Calculated properties

Ni8CoMn2Fe in P-31m | HSE12s (remark: doubtful: the cell isn't fully relaxed) | DOS within ~0.4 eV of EF: 0.323 states/eV per atom | electron spin polarization in an energy window around EF: -25.14 % | highest spin moment of any atom: 4.319 Bohr magnetons
Zr2Ti4NbN7 in Immm | r2SCAN+rVV10 | DOS within ~0.4 eV of EF: 0.409 states/eV per atom
Hf8C3N3S2 in P-3m1, neutral antisite C on the S sublattice (C_{S}), supercell of 48 atoms | DFT (PBEsol) | DOS within ~0.4 eV of EF: 0.257 states/eV per atom
PdNbGe in P-62m, neutral antisite Nb on the Ge sublattice (Nb_{Ge}) (next to 3 Nb and 6 Pd), supercell of 27 atoms | HSE06 hybrid DFT (remark: doubtful: the average over energy may be far from the value at the Fermi level itself, and can even change the other way) | DOS within ~0.4 eV of EF: 0.509 states/eV per atom